Calculated properties

r²SCAN, intrinsic part, bands filled at 300 K predicts that HfNTa [P4/nmm] has an intrinsic spin Hall conductivity calculated with r²SCAN of -414 ħ/e S/cm and a SHC for spin along the spin-current direction (r2SCAN) of 81 ħ/e S/cm. HSE06 hybrid DFT gives Mg2O12Si5 [C222] a calculated minimum direct band gap of 6.58 eV. phonons at Γ and the response to a field (r²SCAN) gives ScSbTe3 [R3m] (temperature: 300, bands: hse06, carriers: holes, doping: 19) an ε_static as supplied to AMSET of 44.8 and an effective polar-mode energy Epo of 16 meV. r2SCAN meta-GGA gives Ga8Mg2Ni9 [I4/m] an average volume per atom of 12.7 A^3/atom. r2SCAN meta-GGA gives As6F4H6Si19 [P3] an average volume per atom of 19.9 A^3/atom. r2SCAN meta-GGA predicts that the (001) surface of BaTaN2 [P4/nmm] has a γ_surf of 0.21 J m-2. r²SCAN+U gives Ba3BiFeO12Ti3 [R3m] a maximum local moment m_max of 3.90 μB, a saturation magnetisation μ_0M_s of 0.00 T and an energy of the lowest non-ferromagnetic order relative to the ferromagnetic state of -4 meV per magnetic atom. r2SCAN meta-GGA gives In2OSc6 [Fm-3m] a net magnetization of 0.42 μB/atom. r2SCAN meta-GGA predicts that Ag6AuLi [P4/mmm] has a formation energy from the elements of -0.12 eV per atom. r²SCAN+U gives AlF2O6V3 [Pmmn] a modulus of elasticity in shear of 91 GPa and a Young's modulus of 229 GPa. anisotropic Eliashberg theory in r²SCAN gives inverse perovskite InNSc3 a Tc (anisotropic Eliashberg, r2SCAN, any SOC correction included) of 0.0 K. r²SCANh predicts that O13Ti5V2 [P-1] has a maximum local moment m_max of 1.46 μB, a saturation magnetisation μ_0M_s of 0.00 T and an energy of the lowest non-ferromagnetic order relative to the ferromagnetic state of -27 meV per magnetic atom. r2SCAN meta-GGA gives beta-H3KSi (temperature: 300) a largest eigenvalue of κ_lat (r2SCAN, phonon BTE, T = 300 K) of 1.75 W/mK, an isotropic average of the lattice thermal conductivity tensor at room temperature without isotopic disorder (phonon Boltzmann equation, r2SCAN meta-GGA) of 1.64 W/mK, a Γ_4ph/Γ_total of heat-carrying phonons at room temperature (r2SCAN, BTE) of 19.2 %, a phonon mean free path at 50% cumulative lattice thermal conductivity at room temperature (BTE, r2SCAN) of 7.6 nm, a r2SCAN-BTE κl ∥ a at room temperature of 1.66 W/mK and a r2SCAN lattice thermal conductivity κL in the b direction at room temperature from the phonon Boltzmann equation of 1.75 W/mK. r2SCAN meta-GGA predicts that MgO8Si2Sr3 [C2/c] has a bulk modulus of 110 GPa. r2SCAN meta-GGA gives N2SrTa [R-3m] a photon-energy span of the hyperbolic band of 0.13 eV, a chroma √(a*² + b*²) of 15, a color coordinate L* of 55, a CIE a* of 14, a CIE 1976 colour parameter b* of -6 and a minimum principal-axis plasma energy ħω_p,min of 4.17 eV. r2SCAN meta-GGA predicts that HfO9Sr3V2(10-10) [P-3m1] has a work function Φ of 3.81 eV.